Calculated properties

SnPbHgO2Cl2 (Cm) by RPA@r2SCAN -> ΔE_f -1.10 eV/atom
Rb₃CsH₄Se₄ (P1), -2% uniaxial strain parallel to [100] by DFT-r2SCAN (remark: without LO-TO splitting) -> highest optical phonon frequency at Γ 2365 cm-1
BaZn₂GeAl (I4mm) by DFT-PBEsol (remark: without LO-TO splitting) -> highest optical phonon frequency at Γ 277 cm-1
Sn₄PbSeTe₄ (I4/mmm) by DFT-PBEsol -> theoretical bandgap energy 0.00 eV